Sc3PN (Cmcm) / DFT (r2SCAN) / ρλ along the worst axis: 64.9 ×10⁻¹⁶ Ω m²
osarsite (OsAsS) / DFT (r2SCAN) / principal component of the electric field gradient at the osmium site: -16.6 ×10²¹ V/m² / Os-site field-gradient asymmetry parameter: 0.08 / size of the Os NMR quadrupolar coupling CQ: 346 MHz / highest ν_NQR(Os): 173 MHz